Computed values

formula & case & theory & remark & result \\
\hline
V_O + 2H defect close to the orthorhombic HfO2(100)/amorphous SiO2 interface & depth into orthorhombic HfO2 from interface 1: 0.7 Å & HSE06 & one site in one model; a lower state of another sort isn't counted; the passivant doesn't stay bonded at the defect; its depth differs with its charge; not checked against measurements & binding energy (positive if bound) relative to 2 free H atoms (Fermi level at the VBM of orthorhombic HfO2) 10.28 eV \\
oxygen vacancy with 2 incorporated hydrogen atoms near the interface of amorphous SiO2 on amorphous InGaZnO4 & a-InGaZnO4 side of interface 2, d = 3.1 Å & HSE06 & one site in one model; not checked against measurements & binding energy of 2 H relative to free atoms (positive = bound), with the Fermi level at the conduction band minimum of amorphous InGaZnO4 5.14 eV \\
silicon vacancy with 2 added hydrogen atoms near the interface of HfO2 on silicon(001) & 3.1 Å into the silicon from its upper (001) interface with HfO2 (interface 1) & HISS & one site in one model; includes a wider rearrangement of the stack; its rebonding leaves an atom further out short of a bond; not checked against measurements & binding energy relative to 2 free H atoms (positive if bound), Fermi level at mid-gap of Si 5.40 eV \\
an O vacancy with added 2 H near the interface of amorphous HfO2 on amorphous Al2O3 & 0.1 Å into the amorphous Al2O3 from interface 1 & HSE06 & one site in one model; the defect moves or rebonds away from this site; a lower structure may be missing; the passivant doesn't stay bonded at the defect; its depth differs with its charge; not checked against measurements & E_bind(2 H) referenced to free atoms, positive for binding, at EF = EV of a-HfO2 9.92 eV; EB (positive = exothermic binding) from 2 atomic H, midgap EF in a-HfO2 4.37 eV \\